First-principles data

## grain-boundary diffusion of Ca along the Σ11 (113)[11̄0] symmetric tilt boundary of fcc Rh
r2SCAN results
remark: this method missed its lab check
Q along [11̄0] (formation + migration): 2.59 eV
Q along [332̄] (formation + migration): 3.10 eV
activation energy in the easiest direction minus the bulk value: -0.57 eV
minimum Qgb plus segregation energy, relative to lattice diffusion: -1.23 eV